According to r2SCAN meta-GGA, an O atom (bonded to 1 In, 1 Ga and 2 Zn; to 1 In, 1 Ga and 1 Zn without the defect; 3.89 Å from the defect) at interstitial H (charge +1; as a hydroxyl; nearest metals Zn at 2.3 Å, In at 2.5 Å, In at 2.6 Å, Ga at 2.8 Å and Zn at 3.0 Å) in amorphous InGaZnO4 (remark: not checked against measurements; a learned potential made the glass; without the cell's charged background, about 0.2 eV higher per unit of positive charge; with the core hole its sign may differ) has an O 1s binding energy shift in the initial-state approximation, relative to the O mean in the pristine film of 0.38 eV and an initial-state contribution to the O 1s binding energy shift, referenced to the same atom with no defect present of 0.62 eV.